Computed values

Formula, Symmetry, Case, lab value, Functional, Remark, Surface energy γ [J m⁻²]
MgYAl intermetallic, P6_3/mmc, "(10-10) facet, d_slab = 8.7 Å", -, HSE06, doubtful: it includes the strain energy of another functional's geometry, 1.5
Ca2N2I, C2/c, "(010) surface, 4.1 Å film", -, LDA, doubtful: it includes the strain energy of another functional's geometry, 0.8
Lu2TlF7, Cmmm, "(100) surface, 10.3 Å film", -, r2SCAN, -, 0.5
VNbO4, Pbcn, "(010) surface, 11.5 Å film", -, r2SCAN, -, 1.4
ZrCoSi (zirconium cobalt silicide), Pnma, "(100) facet, d_slab = 16.0 Å", -, vdW-DF-cx, doubtful: it includes the strain energy of another functional's geometry, 2.8
Ga5PAs4(100) slab, I-4m2, d_slab = 7.9 Å, -, HSE06, -, 0.7
KSnH, Ama2, "(100) surface, 11.7 Å film", -, LDA, doubtful: it includes the strain energy of another functional's geometry, 0.4
Rb2SiF6, Fm-3m, "(110) surface, 8.9 Å film", -, r2SCAN, -, 0.2
Ag4Al3, R3m, "(11-20) surface, 7.3 Å film", -, PBEsol, -, 1.1
Sc6Au5Ag intermetallic, Cmmm, "(010) facet, d_slab = 14.3 Å", -, r²SCAN+SOC, doubtful: it includes the strain energy of another functional's geometry, 1.2
ScZrNi2, Fm-3m, "(110) surface, 4.5 Å film", -, SevenNet-l3i5 (machine-learned potential), -, 1.0
GaAl2C (gallium aluminum carbide), P6_3/mmc, "(10-10) facet, d_slab = 7.9 Å", -, r2SCAN, -, 1.4
Sn2SiGe2(110) slab, C2/m, d_slab = 9.7 Å, -, r2SCAN, -, 0.5
MgRu2Sn2 intermetallic, P4/mbm, "(100) facet, d_slab = 11.2 Å", -, r²SCAN+SOC, doubtful: it includes the strain energy of another functional's geometry, 1.8
Au3Ag intermetallic, I4/mmm, "(100) facet, d_slab = 4.1 Å", -, EAM (force field), -, 1.0
Au6Ag5Cu intermetallic, Immm, "(001) facet, d_slab = 6.1 Å", -, HSE06, doubtful: it includes the strain energy of another functional's geometry, 0.9
LaAuO (lanthanum gold oxide), P4/nmm, "(101) facet, d_slab = 3.5 Å", -, AM05, doubtful: it includes the strain energy of another functional's geometry, 0.8
HfTiSi (hafnium titanium silicide), P-62m, "(10-10) facet, d_slab = 18.0 Å", -, r²SCAN+SOC, -, 2.5
KLiCrO4 (potassium lithium chromium oxide), I-4, "(100) facet, d_slab = 5.5 Å", -, PET-MAD-S 1.6 (machine-learned potential), -, 0.2
YNiAu intermetallic, P2_1/c, "(001) facet, d_slab = 10.3 Å", -, MACE-MPA-0 (machine-learned potential), -, 1.2
Ag9Cu intermetallic, P4/mmm, "(101) facet, d_slab = 11.3 Å", -, PBEsol, -, 1.2
KAuBr3 (potassium gold bromide), C2/m, "(100) facet, d_slab = 21.5 Å", -, HSE06, doubtful: it includes the strain energy of another functional's geometry, 0.1
Ta2MoN3, P-62m, "(10-10) surface, 13.4 Å film", -, r²SCAN+SOC, -, 2.9
ScZrN2 (scandium zirconium nitride), P4/mmm, "(110) facet, d_slab = 6.8 Å", -, r²SCAN+SOC, -, 1.5
MoCu4, I4/mmm, "(110) surface, 5.4 Å film", -, r²SCAN+SOC, doubtful: it includes the strain energy of another functional's geometry, 2.2
V, Im-3m, "(111) surface, 12.0 Å film", "V (bcc, Im-3m): mean surface energy = 2.5 J/m²", MEAM (force field), -, 2.7
Pt5Pd3 intermetallic, P4/mmm, "(110) facet, d_slab = 5.9 Å", -, optB88-vdW, doubtful: it includes the strain energy of another functional's geometry, 2.0
Ag3Te (silver telluride), I4/mmm, "(100) facet, d_slab = 6.4 Å", -, PET-OMAD-S (machine-learned potential), -, 0.7
Heusler TiPd2Sn, Fm-3m, "(110) surface, 9.0 Å film", -, TM, doubtful: it includes the strain energy of another functional's geometry, 1.7
TaIr, Pmma, "(001) surface, 4.8 Å film", -, HSE06, doubtful: it includes the strain energy of another functional's geometry, 2.3
Sr2SbBr(11-20) slab, R-3m, d_slab = 11.9 Å, -, r2SCAN, -, 0.6
ScZrS (scandium zirconium sulfide), P4/nmm, "(100) facet, d_slab = 7.2 Å", -, r2SCAN, -, 1.5